Simulation summary

Ni$_{3}$Sn$_{7}$ intermetallic (No. 229) / DFT-r2SCAN / volume 20 Å3/atom
magnesium boride MgB (No. 166) / DFT-r2SCAN / volume 13 Å3/atom
barium yttrium oxide BaY$_{2}$O$_{4}$ (No. 62) / r2SCAN0 / volume 15 Å3/atom
BaCaMgBi$_{2}$ intermetallic (No. 36) / r2SCAN+rVV10 / volume 35 Å3/atom
magnesium cobalt oxide MgCoO$_{2}$ (No. 123) / r2SCAN+U / volume 9 Å3/atom
strontium titanium nitride Sr$_{4}$TiN$_{4}$ (No. 2) / DFT-HSE06 / volume 18 Å3/atom
lithium nickel iron oxide Li$_{3}$NiFe$_{4}$O$_{8}$ (No. 115) / r2SCAN+U / volume 9 Å3/atom
SrZnV2O7 (P21/c) / r2SCAN+U / volume 13 Å3/atom
WGe2 (Pnma) / DFT-r2SCAN / volume 16 Å3/atom
CuAl$_{3}$As$_{2}$Te$_{2}$ (No. 115) / r2SCAN+rVV10 / volume 25 Å3/atom
lanthanum iridium oxide La$_{6}$Ir$_{2}$O (No. 14) / DFT-r2SCAN / volume 28 Å3/atom
Y$_{2}$MgZn$_{3}$ intermetallic (No. 164) / DFT-r2SCAN / volume 21 Å3/atom